Computed values

single-layer Ga$_2$Se$_3$ with an α-In$_2$Se$_3$-type structure, at -1% biaxial strain, uniform polarization reversal at fixed lattice, starting with the fourfold metal below and sixfold above, s is the path length over all atoms; r2SCAN+rVV10 (remark: not checked against measurements); height of the middle anion above the metals' mean at s = 2.23 Å 0.00 Å